MnKTe2 (I-4m2, #119) / r2SCAN+rVV10 / largest atom-resolved magnetic moment: 4.12 Bohr magnetons / spontaneous magnetization: 0.36 T / unsigned degree of spin polarisation at EF: 100 % / energetic preference for ferromagnetism over the lowest-lying alternative ordering: 29 meV per magnetic atom
Pb2OsZr6 (Cmcm, #63) / r2SCAN / largest atom-resolved magnetic moment: 0.27 Bohr magnetons / spontaneous magnetization: 0.00 T / unsigned degree of spin polarisation at EF: 0.0 % / energetic preference for ferromagnetism over the lowest-lying alternative ordering: -6 meV per magnetic atom